First-principles data

Formula & System & Theory & Remark & Mass-weighted displacement ΔQ between the charge states (0/-1) [amu^½ Å] & Largest displacement of an atom between the charge states (0/-1) [Å] \\
\hline
m-HfO$_{2}$ & tungsten–silicon defect pair ($\mathrm{W_{Hf}}$–$\mathrm{Si_{Hf}}$), total magnetic moment 2 μB for q = 0 and 1 μB for q = -1, metastable configuration at q = 0 & DD-r2SCAN & may be a broken-symmetry spin state & 1.48 & 0.12 \\